Calculated properties

ωB97M-V/SMD//B3LYP-D4 gives the Si(OSiH3)(SiH3)2-SiH3 + OH⁻ reaction in water (Si-Si cleavage, cluster model of Si under native SiO_x) (associative attack at 1 molar etchant, with 3 more water molecules included explicitly) (remark: this method missed its lab check) a Gibbs free energy of association of the separated reactants into the reactant complex at 25 °C of 34.9 kJ mol⁻¹, a Gibbs free energy of the first intermediate (adduct) relative to the separated reactants at 25 °C of 12.3 kJ mol⁻¹, a ΔG(TS2, Si–Si cleavage) vs. separated reactants at 25 °C of 32.9 kJ mol⁻¹, a second-intermediate free energy referenced to the free reactants (bond broken, entering group bonded to the centre, 25 °C) of 6.7 kJ mol⁻¹ and a ΔG(separated reactants → product complex) at 25 °C of -106.8 kJ mol⁻¹. ωB97M-V/C-PCM//B3LYP-D4 gives bond-breaking attack by aqueous OH⁻, with N(CH3)4⁺ present, on the Si–O bond of the low-k SiOCH model cluster Si(CH3)(OH)2–OSiH3 (3 additional explicit water molecules, 1 M preassociated etchant, associative pathway) (remark: this method missed its lab check) a Gibbs free energy of association of the separated reactants into the reactant complex at 25 °C of -24.6 kJ mol⁻¹, a Gibbs free energy of the first transition state (Si-O bond formation) relative to the separated reactants at 25 °C of 34.7 kJ mol⁻¹, a relative Gibbs energy of the intermediate adduct (25 °C, separated reactants taken as zero) of 14.3 kJ mol⁻¹, a Gibbs energy at 25 °C of the second transition state, where the silicon–oxygen bond breaks, referenced to infinitely separated reactants of 25.5 kJ mol⁻¹ and a ΔG(separated reactants → product complex) at 25 °C of -36.6 kJ mol⁻¹. r²SCAN-D4/SMD//B3LYP-D4 gives the Si-O bond-breaking step in wet etching of low-k SiCOH (modeled by the Si(CH3)3-OSiH3 cluster) by aqueous OH⁻ (associative attack at 1 molar etchant, with 3 more water molecules included explicitly) (remark: this method missed its lab check) a Gibbs free energy of association of the separated reactants into the reactant complex at 25 °C of 33.7 kJ mol⁻¹, a Gibbs free energy of the first transition state (Si-O bond formation) relative to the separated reactants at 25 °C of 70.6 kJ mol⁻¹, a relative Gibbs energy of the intermediate adduct (25 °C, separated reactants taken as zero) of 67.7 kJ mol⁻¹, a Gibbs energy at 25 °C of the second transition state, where the silicon–oxygen bond breaks, referenced to infinitely separated reactants of 69.9 kJ mol⁻¹ and a ΔG(separated reactants → product complex) at 25 °C of -2.9 kJ mol⁻¹. r²SCAN-D4/SMD//B3LYP-D4 gives the aqueous cleavage of the Si-O bond of Si(OH)2F-OSi(OH)3 (a cluster model of SiO2) by water (helped by NH4⁺) (associative attack at 1 molar etchant, with 3 more water molecules included explicitly) (remark: this method missed its lab check) a Gibbs free energy of association of the separated reactants into the reactant complex at 25 °C of -0.5 kJ mol⁻¹, a Gibbs free energy of the first transition state (Si-O bond formation) relative to the separated reactants at 25 °C of 39.6 kJ mol⁻¹, a Gibbs free energy of the first intermediate (adduct) relative to the separated reactants at 25 °C of 30.0 kJ mol⁻¹, a ΔG of TS2 vs. separated reactants (H transfer, 25 °C) of 46.4 kJ mol⁻¹, a Gibbs free energy change from the separated reactants to the second intermediate, an adduct, at 25 °C of 40.6 kJ mol⁻¹ and a ΔG‡ for H transfer via TS3 measured from the separated reactants at 25 °C of 48.5 kJ mol⁻¹. PBE0-D3(BJ)/SMD//B3LYP-D4 gives the aqueous cleavage of the In-O bond of [In(OH)3-OSi(OH)3]⁻ (a cluster model of a silicate of In) by water (3 further explicit waters, in pure water, hydrolysis) (remark: this method missed its lab check; includes the metal's uptake of water; the metal may hold too few waters; forms with a further bridge, which can be much lower, were left out) a Gibbs free energy of association of the separated reactants into the reactant complex at 25 °C of -1.4 kJ mol⁻¹, a transition-state Gibbs energy with respect to the separated reactants (In–O scission, 25 °C) of 16.9 kJ mol⁻¹ and a ΔG(separated reactants → product complex) at 25 °C of 1.4 kJ mol⁻¹. ωB97M-V/SMD//B3LYP-D4 predicts that the breaking of the Ge-Si bond in a cluster model of SiGe, GeHF2-SiH3, on reaction with F⁻ in the aqueous phase (associative attack at 1 molar etchant, with 3 more water molecules included explicitly) (remark: this method missed its lab check) has a Gibbs free energy of association of the separated reactants into the reactant complex at 25 °C of 33.7 kJ mol⁻¹, a Gibbs free energy of the first intermediate (adduct) relative to the separated reactants at 25 °C of 4.4 kJ mol⁻¹, a G(TS2) − ΣG(isolated reactants) for the Ge–O bond-forming step at 25 °C of 58.9 kJ mol⁻¹, a Gibbs free energy change from the separated reactants to the second intermediate, an adduct, at 25 °C of 56.0 kJ mol⁻¹, a Gibbs energy ΔG of the Ge–Si bond-breaking transition state TS3 at 25 °C referenced to infinitely separated reactants of 145.8 kJ mol⁻¹ and a free energy of the third intermediate, with the bond cleaved and a new group attached to the centre, with respect to the isolated reactants at 25 °C of 130.9 kJ mol⁻¹. ωB97M-V/SMD//B3LYP-D4 gives the breaking of the In-P bond in a cluster model of InP, InCl2(H2O)-PH2, on reaction with OH⁻ in the aqueous phase (reactants plus 3 explicit H2O, etchant conc. 1 M, hydrolysis route) (remark: this method missed its lab check; includes the metal's uptake of water; the metal may hold too few waters) a Gibbs free energy of association of the separated reactants into the reactant complex at 25 °C of -40.3 kJ mol⁻¹, a Gibbs energy of the first transition state relative to the separated reactants (3 H transfers, 25 °C) of 61.3 kJ/mol, a Gibbs free energy of the intermediate (bond intact, no new ligand other than water on the metal) relative to the separated reactants at 25 °C of -8.7 kJ mol⁻¹, a Gibbs energy at 25 °C of the second transition state, where the indium–phosphorus bond breaks, referenced to infinitely separated reactants of -3.6 kJ mol⁻¹ and a ΔG(separated reactants → product complex) at 25 °C of -10.5 kJ mol⁻¹. DLPNO-CCSD(T)/CBS//B3LYP-D4 plus ωB97M-V/SMD solvation predicts that the Si-O bond-breaking reaction in wet etching of borosilicate glass (modeled as a SiF3-OB(OH)2 cluster) by aqueous OH⁻ (associative attack at 1 molar etchant, with 3 more water molecules included explicitly) (remark: this method missed its lab check) has a Gibbs free energy of association of the separated reactants into the reactant complex at 25 °C of -20.7 kJ mol⁻¹, a first transition-state free energy with respect to infinitely separated reactants (silicon–oxygen bond formation and hydrogen transfer, 25 °C) of -1.8 kJ mol⁻¹, a Gibbs free energy of the first intermediate (adduct) relative to the separated reactants at 25 °C of -83.0 kJ mol⁻¹, a G(TS2) − ΣG(isolated reactants) for the Si–O bond-forming step at 25 °C of -45.2 kJ mol⁻¹, a Gibbs free energy change from the separated reactants to the second intermediate, an adduct, at 25 °C of -53.2 kJ mol⁻¹ and a Gibbs free energy of the third transition state (Si–O cleavage with 3 H transfers) relative to the separated reactants at 25 °C of -4.7 kJ mol⁻¹.